Relaxed structures from a DFT study of the aqueous cleavage of the Si-H bond of SiH2(SiH3)-H (a cluster model of silicon) by NH2O⁻; 3 further explicit waters

They can include metastable forms and fragments. Learned potentials proposed many of the starting structures.

The reactants' complex (14 H, 1 N, 4 O and 2 Si atoms, charge -1, singlet), relaxed in B3LYP-D4 in a continuum of water:
21
pbc="F F F"
Si 0.31 2.383 0.95
Si 2.246 1.408 0.104
H 2.124 1.023 -1.327
O 0.016 -0.042 0.051
N -0.559 -0.059 -1.25
O 1.137 -2.381 0.284
O -2.064 -0.818 1.452
O -2.25 -2.194 -1.234
H 0.573 3.796 1.394
H -0.771 2.524 -0.061
H -0.18 1.705 2.178
H 2.688 0.25 0.924
H 3.408 2.36 0.138
H -1.038 0.841 -1.382
H 0.213 -0.043 -1.928
H 0.701 -1.466 0.202
H 0.408 -3.008 0.169
H -2.432 -1.424 0.785
H -1.239 -0.472 0.981
H -1.609 -1.412 -1.313
H -1.681 -2.969 -1.116

The products' complex (14 H, 1 N, 4 O and 2 Si atoms, charge -1, singlet), relaxed in B3LYP-D4 in a continuum of water:
21
pbc="F F F"
Si -1.41 2.021 0.171
Si -1.291 -0.13 1.155
H -0.243 0.125 -2.521
O 0.347 -0.521 0.321
N 1.502 0.154 0.786
O 3.441 -1.253 -0.605
O 0.921 -2.448 -1.422
O -2.911 -0.005 1.913
H -1.874 3.072 1.128
H -0.143 2.542 -0.429
H -2.413 2.025 -0.938
H -0.566 -0.21 2.472
H -1.778 -1.298 0.36
H 1.496 0.097 1.814
H 1.393 1.153 0.566
H 2.839 -0.678 -0.051
H 2.796 -1.823 -1.066
H 0.664 -1.724 -0.78
H 0.619 -2.128 -2.285
H -0.433 0.379 -3.213
H -2.958 0.651 2.624

An intermediate (14 H, 1 N, 4 O and 2 Si atoms, charge -1, singlet), relaxed in B3LYP-D4 in a continuum of water:
21
pbc="F F F"
Si 1.751 2.048 -0.808
Si 1.736 0.492 0.959
H 3.118 1.03 1.456
O 0.054 -0.3 0.38
N -1.128 0.466 0.568
O -3.196 -1.32 0.226
O -0.033 -1.228 -2.141
O -0.825 -2.743 1.172
H 0.517 2.132 -1.646
H 2.868 1.726 -1.747
H 2.021 3.433 -0.317
H 1.019 0.887 2.219
H 2.249 -0.895 0.715
H -1.087 0.858 1.518
H 0.008 -0.871 -1.211
H -3.272 -1.48 -0.726
H -2.486 -0.613 0.313
H -1.081 1.274 -0.065
H -0.107 -0.443 -2.701
H -0.38 -1.891 0.926
H -1.748 -2.562 0.911
